Simulation summary

A (112̄0)-oriented surface of magnesium phosphide in #164 (12.4 Å film) was studied in PBEsol+D3, where its computed Eg (direct) equals 0.970 eV. Measurements on bulk Mg3P2 (Ia-3) find a band gap of 1.6 eV (approximate value).

HfZr2TiO8 in Cmmm was studied in DFT (r2SCAN), where its computed width of the largest electronic gap close to EF equals 2.979 eV and its computed HOMO-LUMO energy gap ΔEHL equals 2.979 eV.

Within DFT-PBE, a (100)-oriented surface of Al₃PAs₂ in #119 (10.0 Å film) is found to have an IP of 5.40 eV.

A neutral O interstitial in alpha-CaAlF5 in C2/c (28-atom cell) was studied in DFT-PBE, where its maximum host-atom displacement equals 1.325 Å.

Within PBE+D3(BJ), a substitutional As impurity in trigonal tellurium (1 in 27) (remark: doubtful) is found to have a ΔE_sub of 0.11 eV.

Within DFT (LDA), a 2D form of HfSSe in #11 (2 layers) is found to have an IP of 6.01 eV.

Within DFT-PBE, Cd₂HgSeTe₂ in #44 is found to have an a-axis length of 4.605 Å, a cell parameter along the b axis of 4.614 Å, a c of 19.36 Å, a volumetric mass density of 6.133 g cm⁻³, an average nearest-neighbor distance of 2.791 Å and a shortest interatomic distance d_min of 2.718 Å.

Within HSEsol, CsTl₃Sn₂Cl₁₂ in #115 is found to have a computed band-gap energy of 3.69 eV.

Within DFT (r2SCAN), Al₃NPSb in #8 is found to have a volume per atom of 18.6 Å³/atom.

SnPtSe₄ in #10 was studied in PBE+D3(BJ), where its a-axis length equals 5.347 Å, its cell parameter along the b axis equals 3.820 Å, its c equals 6.583 Å, its volumetric mass density equals 7.778 g cm⁻³, its average nearest-neighbor distance equals 2.567 Å and its ∠(a, c) of the conventional cell equals 90.95 degrees.

Within PET-OMAD-S (machine-learned potential), CuPt-ordered InGaSb2 in R3m is found to have a volume per atom of 31.6 Å³/atom.

Within DFT (LDA), Sr₄SiIBr₃ in #215 is found to have an a-axis length of 7.119 Å.